Crystal	Space group	System	Method	Remark	Net moment [μB/atom]	measured
rhombohedral MnYO3	R-3c	-	PBE	-	0.8	MnYO3 (hexagonal, P63cm): saturation moment per atom 0.04 μB (in a saturating field, average per Mn over oxygen-deficient strained film on Al2O3 with coexisting ferromagnetic and antiferromagnetic regions, SQUID magnetometry)
trigonal CuCl2	P-3m1	-	PBE+D3(BJ)	-	0.3	-
tetragonal NiCo2Ir	P4/mmm	at 16 gigapascals	WC	-	0.8	-
triclinic PtMnBiO5	P-1	-	r2SCAN	-	0.3	-
tetragonal MnPbF4	I41/a	-	r2SCAN	-	0.0	-
Sm	P63/mmc	-	PBE	-	6.6	-
rhombohedral AlCu2Co	R-3m	-	PBEsol	-	0.4	-
hexagonal Co2Ru4WMo	P-6m2	+2% equibiaxial strain in (0001)	PBE	-	0.4	-
trigonal Pt5Fe	P-3m1	-	WC	-	0.6	-
WCrN2	P3m1	on the lattice of WMoN2	r2SCAN	-	0.5	-
fcc Fe	-	-	PBEsol	not the ground state	0.0	Fe (fcc, Fm-3m): saturation moment per atom 2.5 μB (film, metastable fcc, epitaxial, high-spin, lattice constant 3.65 A)
Sr3HfMn2O9	P4mm	-0.75% biaxial strain in the (001) plane	LDA	-	0.0	-
CoBr2	-	isolated sheet	PW91	-	1.0	-
cubic Co4VTa	F-43m	[001] axis strained uniaxially by -2.4%	LDA	doubtful	0.0	-
trigonal Pd2Co5Ni	P3m1	-	WC	-	1.1	-
C14 HfFe2	P63/mmc	+2.25% uniaxial strain along [0001], other dimensions held	PBE	-	1.0	unstrained HfFe2 (MgCu2 type, Fd-3m): saturation moment per atom 0.973 μB
trigonal Al2Co	P-3m1	-	LDA	-	0.1	-
FePtAs	P-62m	-	PBE	-	1.0	-
TiNbCu4	F-43m	-	LDA	-	0.3	-
tetragonal NiPtCoRu	P4mm	-	PBEsol	doubtful	0.3	-
tetragonal SnMnAg2S4	I-42m	+1% equibiaxial strain in (001)	revPBE	-	0.6	-
Ca2CuFeO4	P4/mmm	+3.6% biaxial strain in the (001) plane	HSE06	-	0.5	-
cubic RuPbO3	Pm-3m	at 2.5 gigapascals	PBEsol	-	0.2	-
Cu2MnGaSe4	I-4	+0.5% uniaxial strain along [001]	LDA	-	0.5	-